crystal	symmetry	system	method	result
MoSi2	I4/mmm	Ag migration by the vacancy mechanism, on Mo's site, paired with a vacancy of Mo	r2SCAN	Bader charge of Ag in the lowest-energy configuration -0.26 e; magnetic moment of Ag in the lowest-energy state 0.0 μ_B; ΔV_rel (ground state) 2.5 Å³; d_min(Ag-Si) in the lowest-energy configuration 2.65 angstrom; d_min(Ag-Mo) in the lowest-energy configuration 3.21 angstrom
ruthenium (Ru)	Fm-3m, #225	Ag_Ru at the ISF on the (111) plane	r²SCAN (VASP)	Bader charge of Ag at the site nearest the fault plane -0.1 e; distance from Ag on the site closest to the fault plane to its nearest Ru neighbor 2.708 angstrom; off-site shift Δr(Ag) at the site closest to the fault 0.06 angstrom; Bader charge of Ag far from the fault -0.1 e; shortest nearest-neighbour distance d(Ag–Ru) at a site remote from the fault 2.743 angstrom; distance of the Ag atom from its ideal site in the bulk-like region far from the fault 0.00 angstrom